{"compound": "bixbyite diindium trioxide", "space_group": "Ia3̄", "system": "substitutional Ag on the In site, charge -1, spin 1/2, on the In site with 6 O at a mean 2.19 Å, about C2 symmetry, nucleus: In with 6 O at 2.13 to 2.25 Å, 3.43 Å from the atom with the most spin, mean of 2 alike", "method": "PBEsol on HSE06 geometries", "quadrupole coupling eQVzz/h of ¹¹⁵In [MHz]": 154, "net spin on the atom (in its Voronoi cell) [electrons]": 0.000}